DFT results

Task: estimate the hybrid DFT (HSE06) result for TaCrP in P-62m.
Answer: calculated band gap 0.0 eV

Q: What does DFT (r2SCAN) give for the (110) surface of Na4InBr5 in I4/m (13.5 Å film)?
A: The calculated band gap is 3.0 eV.

Q: What does hybrid DFT (HSE06) give for AuBiTe in P213?
A: The calculated band gap is 0.0 eV.

Q: What does DFT (PBEsol) give for Sn$_2$HfSiO$_8$ (010) in Immm (d$_{slab}$ = 9.8 Å)?
A: The calculated band gap is 1.0 eV.

Q: What does optB88-vdW give for a (110)-oriented film of iridium cobalt germanide Ir$_2$CoGe$_4$ (thickness ≈ 10 Å, indices referred to the ordered cell, Al substituted for the outermost Ge)?
A: The calculated band gap is 0.0 eV.

Q: What does hybrid DFT (HSE06) give for the (010) facet of yttrium scandium indium nitride Y$_3$Sc$_2$InN$_6$ in Cmmm (d$_{slab}$ = 7.1 Å)?
A: The calculated band gap is 2.2 eV.

Q: What does GW (G0W0@r²SCAN) give for the (001) facet of BaCaPb intermetallic in P4/nmm (d$_{slab}$ = 8.4 Å)?
A: The calculated band gap is 0.8 eV.

Q: What does hybrid DFT (HSE06) give for Ti2V4W3 in P-3m1?
A: The calculated band gap is 0.0 eV.

Q: What does hybrid DFT (HSE06) give for the (100) surface of AgCuSn in I4/mmm (8.2 Å film)?
A: The calculated band gap is 0.0 eV.

Task: estimate the hybrid DFT (HSE06) result for Sc$_4$IrCu$_2$Al intermetallic in R$\bar{3}$m.
Answer: calculated band gap 0.0 eV

Task: estimate the DFT (PBEsol) result for In4Cu4BiSb3 in P-43m.
Answer: calculated band gap 0.0 eV

Task: estimate the v2-sregTM result for a (100) film of Ni2InSn2 (about 9 Å thick ({100} on the underlying tetragonal axes), with Bi for the outermost Sn).
Answer: calculated band gap 0.0 eV

Q: What does optPBE-vdW give for the (101) facet of Fe$_4$Co$_3$ intermetallic in I4/mmm (d$_{slab}$ = 8.3 Å)?
A: The calculated band gap is 0.0 eV.

Q: What does hybrid DFT (HSE06) give for PbFCl-type terbium oxychloride (100) (d$_{slab}$ = 3.9 Å)?
A: The calculated band gap is 5.6 eV.

Task: estimate the hybrid DFT (HSE06) result for the (100) facet of BaTiPt intermetallic in P4/nmm (d$_{slab}$ = 11.3 Å).
Answer: calculated band gap 0.0 eV

Task: estimate the HISS result for the (100) surface of Fe4ZnGa in C2/m (3.5 Å film).
Answer: calculated band gap 0.0 eV

Task: estimate the HISS result for CuY$_6$Se$_3$S$_2$ in C2/m.
Answer: calculated band gap 0.0 eV

Q: What does HISS give for the (10$\bar{1}$0) facet of cobalt platinum fluoride CoPtF$_6$ in R$\bar{3}$ (d$_{slab}$ = 7.2 Å)?
A: The calculated band gap is 0.9 eV.

Q: What does M06 give for In5GaP4As2 in Cm?
A: The calculated band gap is 1.2 eV.

Q: What does hybrid DFT (HSE06) give for the (100) facet of ThZn$_4$ intermetallic in I4/mmm (d$_{slab}$ = 6.3 Å)?
A: The calculated band gap is 0.0 eV.

Task: estimate the DFT (r2SCAN) result for the radium tungsten fluoride RaWF$_6$ in R$\bar{3}$m.
Answer: calculated band gap 0.2 eV

Task: estimate the hybrid DFT (HSE06) result for MgBa$_2$SeO$_6$ (110) in Fm$\bar{3}$m (d$_{slab}$ = 11.2 Å).
Answer: calculated band gap 2.7 eV

Q: What does sX-LDA give for the (100) facet of rubidium potassium magnesium hydride RbKMgH$_4$ in I4mm (d$_{slab}$ = 6.1 Å)?
A: The calculated band gap is 2.7 eV.

Q: What does rMS-RPBEl give for Ti6V2FePt3N3 in C2/m?
A: The calculated band gap is 0.0 eV.